Calculated properties

When an O atom (bonded to 2 In and 1 Ga; 3.99 Å from the defect) at an O vacancy holding one H (charge +1; as H on metal; the missing O was bonded to 1 Ga and 2 Zn; nearest metals Ga at 1.8 Å, Zn at 2.1 Å, Zn at 2.8 Å, In at 3.1 Å and Ga at 3.7 Å) in underdense amorphous InGaZnO4 of density 4.75 g/cm³ is calculated with LAK on r2SCAN geometries (remark: such values missed their lab check; a learned potential made the glass), the ¹⁷O quadrupole coupling constant (C_Q) is 3.87 MHz.